Task: estimate the r²SCAN+rVV10 with HSE06 band edges result for a Cd vacancy (VCd) in CdZnTe2 (space group R3m) (optimal growth conditions for forming the defect) (remark: further charges may be stable).
Answer: E_form (E_F at midgap) 0.64 eV

Task: estimate the r²SCAN with HSE06 band edges result for Ag on Mg's site in AgMg2InS4 (space group I-42m).
Answer: number of unpaired electrons per defect of charge +1 0.00, number of unpaired electrons per defect of charge 0 1 and number of unpaired electrons per defect of charge -1 0.00